* CoPtSi4 (No. 166): r²SCAN electronic DOS in a window of about ±0.4 eV centered on the Fermi energy 0.206 states/eV per atom
* ordered Sn0.5Si0.5O2 (No. 65), -1.6% biaxial strain in the (100) plane: PBE calculated lowest direct band-gap energy E_dir 2.032 eV